Task: estimate the r²SCAN with HSE06 band edges result for Cr on Y's site in YAG (Y3Al5O12) (Ia-3d) (with the pure elements as reservoirs) (remark: not checked against measurements).
Answer: formation energy with the Fermi level at midgap 5.66 eV and equilibrium charge state for a mid-gap Fermi level 0.00 e

Task: estimate the HSE06 result for substitutional vanadium on the aluminum site in monoclinic ScAl₇N₈ (Cm) (ordered-alloy cell, site 2a, N coordination number 4, mean distance to these N atoms 1.91 Å, with elemental reference states as the atomic chemical potentials) (remark: a hybrid suits this metal reservoir poorly; not checked against measurements).
Answer: formation energy with the Fermi level at midgap 1.05 eV, equilibrium charge state for a mid-gap Fermi level 0.00 e, defect formation energy of the +2 charge state for EF at the valence band edge -2.85 eV, defect formation energy of the +1 charge state for EF at the valence band edge -1.41 eV, defect formation energy of the 0 charge state for EF at the valence band edge 1.05 eV and defect formation energy of the -1 charge state for EF at the valence band edge 5.32 eV

Task: estimate the r²SCAN with HSE06 band edges result for Y on Al's site in GaAl3P4 (P-43m) (an ordered alloy, with the pure elements as reservoirs) (remark: not checked against measurements).
Answer: formation energy with the Fermi level at midgap 0.10 eV and equilibrium charge state for a mid-gap Fermi level 0.00 e

Task: estimate the rev-vdW-DF2 with HSE06 band edges result for Y on Al's site in Ga3AlP4 (P-43m) (an ordered alloy, with the pure elements as reservoirs) (remark: not checked against measurements).
Answer: formation energy with the Fermi level at midgap 0.55 eV and equilibrium charge state for a mid-gap Fermi level 0.00 e